Calculations on F on O's site (4.4 Å into the monoclinic HfO2(010) from the electrode's outer plane; nearest its centre are F at 0.0 Å, Hf at 2.2 Å and Hf at 2.2 Å) in a stack of m-HfO2(010) with TiN(001) top and bottom electrodes with PBEsol on r2SCAN geometries (remark: atoms' shifts narrowly missed their lab check; one small model of the interface; the stack has a lower, rebuilt form; includes a wider rearrangement of the stack) yield a defect-induced Hf 4f BE shift in the initial-state approximation (one atom, 2.9 Å from the defect center) of -0.10 eV, a defect-induced chemical shift of the oxygen 1s binding energy (initial state, one atom, lower-valued of 2 environments at 3.0 Å from the defect centre) of -0.01 eV, a defect-induced chemical shift of the oxygen 1s binding energy (initial state, one atom, higher-valued of 2 environments at 3.0 Å from the defect centre) of 0.77 eV, a defect-induced O 1s BE shift in the initial-state approximation (one atom, 3.1 Å from the defect center) of 0.00 eV, a defect-induced O 1s BE shift in the initial-state approximation (one atom, 3.5 Å from the defect center) of -0.15 eV and a defect-induced Hf 4f BE shift in the initial-state approximation (one atom, 3.5 Å from the defect center) of 0.02 eV.